DFT results

ωB97M-V (Psi4, def2-TZVPD) predicts that the insertion of SiHCl into the ClH2Si–NH2 bond has a well depth of the reactant complex of 83.16 kJ/mol, an E(TS) − E(separated reactants) for insertion of -22.15 kJ/mol and a reaction energy ΔE of -170.22 kJ/mol.

r2SCAN (PySCF) gives the insertion of AlH into the ClH2Si–PH2 bond a well depth of the reactant complex of 62.28 kJ/mol, an E(TS) − E(separated reactants) for insertion of 25.62 kJ/mol and a reaction energy ΔE of -158.36 kJ/mol.

r2SCAN (PySCF) gives the insertion of AlH into the H3Ge–PH2 bond a well depth of the reactant complex of 49.72 kJ/mol, an E(TS) − E(separated reactants) for insertion of 1.21 kJ/mol and a reaction energy ΔE of -188.56 kJ/mol.

OrbMol (a learned potential, on PBE0 structures) predicts that the insertion of Al(CH3) into the H3Si–SH bond has a well depth of the reactant complex of 15.63 kJ/mol, an E(TS) − E(separated reactants) for insertion of 48.60 kJ/mol and a reaction energy ΔE of -169.04 kJ/mol.

MP2 (Psi4) gives the insertion of SiClBr into the H3Si–Cl bond a well depth of the reactant complex of 17.67 kJ/mol, an E(TS) − E(separated reactants) for insertion of 41.43 kJ/mol and a reaction energy ΔE of -153.09 kJ/mol.

CCSD(T) at the basis limit gives the insertion of GeH2 into the H3Ge–OCH3 bond a well depth of the reactant complex of 73.96 kJ/mol, an E(TS) − E(separated reactants) for insertion of -19.22 kJ/mol and a reaction energy ΔE of -176.65 kJ/mol.

OrbMol (a learned potential, on PBE0 structures) gives the insertion of AlCl into the H3Si–I bond a well depth of the reactant complex of 17.17 kJ/mol and a reaction energy ΔE of -123.80 kJ/mol.

OrbMol (a learned potential, on PBE0 structures) gives the insertion of AlF into H3Si-NH2 a well depth of the reactant complex of 27.54 kJ/mol, an E(TS) − E(separated reactants) for insertion of 84.81 kJ/mol and a reaction energy ΔE of -95.95 kJ/mol.